{"compound": "dichromium carbide (Cr2C)", "space_group": "Pnma", "method": "DFT-r2SCAN", "volume [Å³ per atom]": 10.0}